Calculated properties

- Ba6Ag2Zn (Fmmm): r2SCAN+rVV10 magnetic moment per atom 0.00 μB/atom
- CuHgCd2AlTe5 (P1, triclinic): r2SCAN+rVV10 magnetic moment per atom 0.00 μB/atom
- BeRe2O8 (P-3m1): vdW-DF3-opt2 magnetic moment per atom 0.00 μB/atom
- PdAu (I41/amd, tetragonal): r²SCAN magnetic moment per atom 0.00 μB/atom
- TiSn3O8 (Pc, monoclinic): HSE magnetic moment per atom 0.00 μB/atom
- SbAsTe3 (Pnma): r2SCAN+rVV10 magnetic moment per atom 0.00 μB/atom
- Na4MgHgF8 (F-43m, cubic): r²SCAN magnetic moment per atom 0.00 μB/atom
- Ca2In2Te3 (R-3m, rhombohedral): r²SCAN magnetic moment per atom 0.00 μB/atom
- CaScRuH6 (F-43m, cubic): r²SCAN magnetic moment per atom 0.07 μB/atom
- SrSbO2Br (Cmcm, orthorhombic): r²SCAN magnetic moment per atom 0.00 μB/atom
- Ta2V3Ge (P63/mmc, hexagonal): r²SCAN magnetic moment per atom 0.00 μB/atom
- InSbSeS2 (R-3m, rhombohedral): optB86b-vdW magnetic moment per atom 0.00 μB/atom